Computed values

* monoclinic BaCoO8Te2 (C2/m, monoclinic): HSE calculated band gap 2.61 eV
* Bi3Sb5P6Se2 (Cm): HSE (remark: doubtful: it relaxed to a cell whose proportions differ from the given one's by over 8%) calculated band gap 0.00 eV
* monoclinic La2Ni (110) (C2/m, monoclinic), 14.0 Å thick layer: BLYP calculated band gap 0.00 eV
* Sr2Ag6In (P-3m1), (11-20) surface, 12.3 Å film: TM calculated band gap 0.00 eV